formula	symmetry	case	theory	result	expt.
K2TaNbO6 (potassium tantalum niobium oxide)	Fm-3m	-	DFT-LDA	cell length a 7.919 Å; crystal density 5.993 g/cc; avg. NN distance rNN 2.143 Å; shortest center-to-vertex distance in the Nb coordination polyhedron 1.978 Å; d_max from Nb to its first coordination shell 1.978 Å	-
SnBi2P2I2	R3m	at 1.5 GPa	PBE+D3(BJ)	cell length a 3.901 Å; cell parameter along the c axis 43.87 Å; crystal density 7.345 g/cc; avg. NN distance rNN 2.912 Å; shortest center-to-vertex distance in the Bi coordination polyhedron 2.687 Å; d_max from Bi to its first coordination shell 3.340 Å	-
Ba3N (barium nitride)	P6_3/mcm	uniaxial strain ε = -0.5% along [0001]	DFT (PBE)	cell length a 7.714 Å; cell parameter along the c axis 7.021 Å; crystal density 3.910 g/cc; avg. NN distance rNN 2.732 Å; shortest center-to-vertex distance in the Ba coordination polyhedron 2.732 Å; d_max from Ba to its first coordination shell 2.732 Å	unstrained Ba3N (P63/mcm): a = 7.642, c = 7.05 Å (293 K)
Mg4P2Se	P4/mmm	-	DFT-LDA	cell length a 5.275 Å; cell parameter along the c axis 5.181 Å; crystal density 2.743 g/cc; avg. NN distance rNN 2.597 Å	-